Calculated properties

We ran revPBE+D3 on ordered Na$_2$Mg$_{0.5}$Zn$_{0.5}$SiO$_4$ in P1, #1 and found that its computed energy gap is 3.83 eV.

When ordered GaAlSe$_{2.5}$S$_{0.5}$ in Cm, #8 is calculated with DFT-PBEsol, the computed energy gap is 0.74 eV.

We ran DFT (LDA) on ordered ZnS$_{0.5}$Se$_{0.5}$ in P3m1, #156 and found that its computed energy gap is 1.38 eV.

We ran DFT-r2SCAN on nickel germanide (NiGe) in Pmmn, #59 and found that its computed energy gap is 0.00 eV.

We ran revPBE on the (001) surface of silicon (Si) in C2/m, #12 (7.9 Å film, hydrogen-capped) and found that its computed energy gap is 1.10 eV. Measurements on bulk Si (phase not stated) find a band gap of 1.17 eV (indirect, X valley).

We ran DFT-HSE06 on the (101) surface of Li$_2$PdH$_4$ in I4/mmm, #139 (11.0 Å film) and found that its computed energy gap is 2.85 eV.

When the (110) surface of ordered Ta$_{0.25}$Nb$_{0.75}$ in Fm$\bar{3}$m, #225 (4.6 Å film) is calculated with DFT-PBE, the computed energy gap is 0.00 eV.

We ran DFT-PBE on the (110) surface of HfTi$_2$N$_2$O in I4mm, #107 (6.5 Å film) and found that its computed energy gap is 0.00 eV.

When Al$_2$GaP$_2$As in P3m1, #156 is calculated with HSE06@PBE, the computed energy gap is 1.86 eV.

When a two-dimensional crystal of Bi$_3$SbTe$_6$ in Pm, #6 (1 layer) is calculated with HSE06@PBE, the computed energy gap is 1.30 eV.

When a (001)-oriented film of ordered Sn$_{0.5}$Ge$_{0.5}$O$_2$ (about 8 Å thick ({101} on the underlying tetragonal axes), with Se for the outermost O) is calculated with DFT-PBE (remark: doubtful: the gap is so narrow that the bands may be crossed or inverted), the computed energy gap is 0.07 eV.

We ran PBE0@PBE on the (100) surface of YTeF in P4/nmm, #129 (6.1 Å film) and found that its computed energy gap is 2.76 eV.